DFT results

With GAM, we obtain for Ba5Sr4 (I4/mmm, tetragonal) (remark: doubtful: it includes the strain energy of another functional's geometry) a ΔE_f of 0.01 eV atom⁻¹.

With DFT-HSE06, we obtain for ScMoC2 (P63/mmc, hexagonal) a calculated energy band gap of 0.00 eV.

Calculations on oxygen-site bromine (site 1 of 3) in thortveitite-type Y2Si2O7 (on 1 of 21 sublattice sites) with SCAN yield a total magnetization of the cell of 1 Bohr magnetons and a max. atomic spin moment m_s of 0.143 Bohr magnetons.

With PET-OMat-S (machine-learned potential), we obtain for the (110) surface of PtAgCu2 (P4/mmm) (3.9 Å film) a surface energy of 1.46 J/m^2.

Calculations on MoSi3C4 (Pmm2, orthorhombic) with DFT-HSE06 yield a DOS near E_F (about ±0.4 eV) of 0.174 states/eV per atom, a Voigt–Reuss–Hill shear modulus of 127.9 GPa, a VRH Young's modulus of 323.4 GPa and a VRH Poisson's ratio of 0.264.

With DFT-HSE06, we obtain for an InSb2Se(010) slab (P-1, triclinic) (film thickness 7.0 Å) a surface energy of 0.02 J/m^2.

Calculations on Ga5Al3Sb8 (Cm, monoclinic) with PET-MAD-S 1.6 (machine-learned potential) yield a Voigt–Reuss–Hill shear modulus of 27.08 GPa, a VRH Young's modulus of 68.74 GPa, a VRH Poisson's ratio of 0.270 and an empirical-model Hv of 4.088 GPa.

Calculations on a neutral bromine vacancy (site 2 of 2) in K2ScTlBr6 (R3, rhombohedral) (supercell size: 30 atoms) with DFT-PBEsol yield a total magnetization of the cell of 1 Bohr magnetons and a max. atomic spin moment m_s of 0.305 Bohr magnetons.

Calculations on a freestanding sheet of SnZnSSe (P3m1, trigonal) (2 monolayers) with TASK (remark: doubtful) yield an electron affinity of 3.26 eV.

Calculations on La substituting for Ti (14-fold site) in Ti (P6/mmm) (2.78% La) with DFT-r2SCAN yield a lattice parameter along the a axis of 4.599 angstrom, a lattice parameter c of 2.850 angstrom, an average bond length at the dopant site (14 nearest neighbors) of 3.074 angstrom and a change in average atomic volume of 2.314 %.

With mBEEF, we obtain for a neutral iron vacancy (14-fold site) in Fe6BSi2 (P31m, trigonal) (supercell size: 27 atoms) a DOS near E_F (about ±0.4 eV) of 0.477 states/eV per atom, a spin polarization P close to the Fermi level of -53.54 %, a total magnetization of the cell of 37.5 Bohr magnetons and a max. atomic spin moment m_s of 2.429 Bohr magnetons.

Calculations on a neutral Ga vacancy in Pb3Ga3Ge2SbO14 (P321) (46-atom cell) with DFT-PBEsol yield a total magnetization of the cell of 1 Bohr magnetons and a max. atomic spin moment m_s of 0.169 Bohr magnetons.

Calculations on the (110) surface of RuZn4 (I4/m) (17.7 Å film) with HISS (remark: doubtful: it includes the strain energy of another functional's geometry) yield a surface energy of 1.03 J/m^2.

With r2SCAN+D3(BJ), we obtain for Cu8Li3Zn3 (C2/m, monoclinic) (remark: doubtful: it includes the strain energy of another functional's geometry) an alloy formation enthalpy from the Immm parent compounds Cu4Zn3 and Cu4Li3 of -46.83 meV per atom.

Calculations on Au substituting for Rh in ScRhGa5 (P4/mmm) (1 in 4) with DFT-r2SCAN yield a DOS near E_F (about ±0.4 eV) of 0.293 states/eV per atom.

Calculations on HfTi2Ru4Al (Pmmm, orthorhombic) with MACE-MPA-0 (machine-learned potential) yield a θ_D from the mean sound velocity of 455.2 K.

With GAM, we obtain for aluminum-site tin (site 2 of 2) in In3AlN4 (P3m1, trigonal) (Sn doping level: 25%) (remark: doubtful) a total magnetization of the cell of 0.110 Bohr magnetons and a max. atomic spin moment m_s of 0.031 Bohr magnetons.

With DFT (LDA), we obtain for NbPtCu4 (F-43m) (remark: doubtful: it includes the strain energy of another functional's geometry) a ΔE_f of -0.17 eV atom⁻¹.

With PET-MAD-S 1.6 (machine-learned potential), we obtain for Zr3HfTi2GeSi2 (Amm2, orthorhombic) a bulk modulus of 118 GPa.

With DFT-r2SCAN, we obtain for a BaLa2Co(11-20) slab (P-3m1, trigonal) (film thickness 6.1 Å) a DOS near E_F (about ±0.2 eV) of 1.291 states/eV per atom.

With mBEEF, we obtain for MnHgSe2 (P63/mmc, hexagonal) a DOS near E_F (about ±0.4 eV) of 0.195 states/eV per atom, a spin polarization P close to the Fermi level of 64.84 % and a max. atomic spin moment m_s of 3.418 Bohr magnetons.

With HISS, we obtain for an Ag4Sn2Se5(10-11) slab (R-3m, rhombohedral) (film thickness 7.2 Å) a calculated energy band gap of 0.00 eV.

Calculations on Se2Te (C2, monoclinic) with DFT-HSE06 (remark: doubtful) yield an onset energy of strong light absorption (abs. coeff. 10/μm) of 1.281 eV.

Calculations on Hg3Te2Se (Pm, monoclinic) with DFT (LDA) (remark: doubtful: it includes the strain energy of another functional's geometry) yield a ΔE_f of -0.13 eV atom⁻¹.

With TASK, we obtain for a PoGa2Se4(100) slab (I4/m, tetragonal) (film thickness 11.3 Å) an ionization energy of 6.02 eV.

With rev-vdW-DF2, we obtain for a BaPdZn2(11-20) slab (R3m, rhombohedral) (film thickness 8.8 Å) (remark: doubtful: it includes the strain energy of another functional's geometry) a surface energy of 0.78 J/m^2.

With Stillinger-Weber (force field), we obtain for Hg4SeS3 (Cm, monoclinic) a volume per atom of 25.8 Å3/atom.

Calculations on ScMo2Al2In2 (Imm2, orthorhombic) with MACE-MPA-0 (machine-learned potential) yield a volume per atom of 18.5 Å3/atom.

Calculations on a RhPt(110) slab (I41/amd, tetragonal) (film thickness 8.2 Å) with DFT-HSE06 yield a calculated energy band gap of 0.00 eV.

With DFT-HSE06, we obtain for an Ag3GaAl2(010) slab (Pmmn, orthorhombic) (film thickness 4.4 Å) a DOS near E_F (about ±0.2 eV) of 0.386 states/eV per atom.

With r2SCAN+rVV10, we obtain for a neutral scandium-on-chromium antisite in RbScCr2O8 (C2/m, monoclinic) (36-site supercell, all Δμ = 0 relative to the elemental phases) (remark: doubtful: it includes the strain energy of another functional's geometry) a defect formation energy of 1.05 eV.

With DFT-HSE06, we obtain for indium-site thallium (9-fold site) in La3NiIn5 (P31m, trigonal) (on 1 of 15 sublattice sites) a ΔE_sub of 0.22 eV.